DFT results

Hf1 I2 Se1 in C2/m, #12 by DFT (PBE) (remark: or more) → m*$_{e}$ along the heaviest axis 50 mₑ, hole effective mass in the heaviest direction 50 mₑ
Heusler Rh$_{2}$HfAl by DFT (r2SCAN) (remark: the magnetic order is undecided) → max. atomic moment 0.14 μ_B, J$_{s}$ 0.05 T, absolute value of the spin polarization at E$_{F}$ 12 %, min(E$_{non}$-FM) − E$_{FM}$ 1 meV per magnetic atom